First-principles data

SiGeO4 (space group #4) by HSE06 hybrid DFT -> calculated Eg^dir 6.220 eV